Task: estimate the rev-vdW-DF2//r2SCAN+rVV10 result for the etch step (*Ge)2SiCl2 + HCl(g) → (*Ge)SiCl3 + *GeH (HCl breaking the Si-Ge back bond; once the site has reacted with 1 Cl2; Ge in place of two of the site's Si neighbours) on dimer-reconstructed Si(100)-(2×1) surface with each dimer atom capped by one Cl (1.18 nm² supercell) (remark: r2SCAN+rVV10 missed its lab check on barriers; a lower path may exist; includes the strain of a crowded layer).
Answer: activation barrier (from the adsorbed state) 1.75 eV, transition-state energy (relative to the separated reactants) 1.60 eV, reverse barrier 1.62 eV and overall barrier (largest rise from any state to a later one) 1.75 eV

Task: estimate the r2SCAN+rVV10 result for the etch step (*O)2SiF2 + COF2(g) → (*O)SiF3 + *OCOF (COF2 breaking the Si-O back bond; once the site has reacted with 1 HF) on α-cristobalite SiO$_{2}$(101) surface with a coverage of 4.9 F/nm² (cell area 1.63 nm²) (remark: this method missed its lab check on barriers).
Answer: activation barrier (from the adsorbed state) 1.79 eV, transition-state energy (relative to the separated reactants) 1.49 eV, reverse barrier 1.78 eV and overall barrier (largest rise from any state to a later one) 1.79 eV

Q: What does r2SCAN+rVV10 give for the reaction N-H* + Mo(MeCp)(CO)2(NO) → N-Mo(CO)2(NO)* + MeCpH (Mo(MeCp)(CO)2(NO) = dicarbonyl(methylcyclopentadienyl)(nitrosyl)molybdenum) on amorphous Si$_{3}$N$_{4}$, surface groups: 4.3 NH$_{2}$/nm² + 4.3 NH/nm² (surface cell area 1.16 nm²) (remark: this method missed its lab check on barriers; its edge-sharing tetrahedra may be unusually reactive; one patch of a glass that a learned potential made; the slab has a lower form)?
A: The activation barrier (from the adsorbed state) is 1.49 eV and the transition-state energy (relative to the separated reactants) is 0.62 eV.

Q: What does HSE06-D3(BJ)//r2SCAN+rVV10 give for the reaction SiH3Me → SiH2Me* + H* (opening one of the surface's Si-Ge bonds; SiH3Me = methylsilane) on hydrogen-passivated Si$_{0.5}$Ge$_{0.5}$(100)-(2×1) surface with a single H on every dimer atom (surface cell area 1.22 nm²) (remark: r2SCAN+rVV10 missed its lab check on barriers; one random arrangement of the alloy)?
A: The activation barrier (from the adsorbed state) is 2.03 eV and the transition-state energy (relative to the separated reactants) is 1.65 eV.

Q: What does rev-vdW-DF2//r2SCAN+rVV10 give for the reaction OH* + benzotriazole → C6H4N3* + H2O on a-HfO$_{2}$ (6.7 OH/nm²) (surface cell area 1.19 nm²) (remark: r2SCAN+rVV10 missed its lab check on barriers; a lower path may exist; one patch of a glass that a learned potential made; other bonds change too)?
A: The activation barrier (from the adsorbed state) is 0.41 eV and the transition-state energy (relative to the separated reactants) is -0.99 eV.

Task: estimate the RPBE//r2SCAN+rVV10 result for the reaction MoCl5 → MoCl4* + Cl* (dissociative adsorption) on pristine Cu(110) surface (1.08 nm² supercell) (remark: r2SCAN+rVV10 missed its lab check on barriers).
Answer: activation barrier (from the adsorbed state) 0.29 eV, transition-state energy (relative to the separated reactants) -1.88 eV and reverse barrier 0.45 eV

Task: estimate the r2SCAN+rVV10 result for the reaction aniline → NHPh* + H* (by N-H scission) on bare amorphous Al2O3 (1.11 nm² cell) (remark: this method missed its lab check on barriers; one patch of a glass that a learned potential made).
Answer: activation barrier (from the adsorbed state) 0.91 eV and transition-state energy (relative to the separated reactants) -0.89 eV

Task: estimate the HSE06-D3(BJ)//r2SCAN+rVV10 result for the reaction Al(CH3)3(g) → Al(CH3)2* + CH3* (dissociative adsorption) at two atoms of one trimer (bare As and bare As) on clean GaAs (111)B substrate with the (2×2) surface structure (1.66 nm² supercell) (remark: r2SCAN+rVV10 missed its lab check on barriers).
Answer: activation barrier (from the adsorbed state) 1.45 eV, transition-state energy (relative to the separated reactants) 0.65 eV, reverse barrier 1.86 eV and overall barrier (largest rise from any state to a later one) 1.45 eV

Task: estimate the r2SCAN+rVV10 result for the reaction NMe2* → MeN=CH2* + H* (ligand's decomposition on a metal; following HNMe2 → NMe2* + H) on pristine Mo(110) surface (1.12 nm² supercell).
Answer: activation barrier 0.60 eV and reverse barrier 1.10 eV

Q: What does rev-vdW-DF2//r2SCAN+rVV10 give for the reaction Si(nBu)(OH)3 → C4H11O3Si* + H* (by C-H scission; Si(nBu)(OH)3 = butyltrihydroxysilane) on pristine Ru(0001) (surface cell area 1.01 nm²) (remark: r2SCAN+rVV10 missed its lab check on barriers; crowded by its periodic images)?
A: The activation barrier (from the adsorbed state) is 0.52 eV and the transition-state energy (relative to the separated reactants) is -0.81 eV.

Task: estimate the RPBE//r2SCAN+rVV10 result for the reaction CH3* + H* → CH4(g) (recombinative desorption) at two neighbouring top atoms (Ga-CH3 and Ga-H) on otherwise H-terminated GaN(0001) under −1.5% in-plane strain (75% H coverage of the top-layer atoms, lateral cell area 1.02 nm²) (remark: r2SCAN+rVV10 missed its lab check on barriers).
Answer: activation barrier 2.36 eV and reverse barrier (from the adsorbed products) 0.64 eV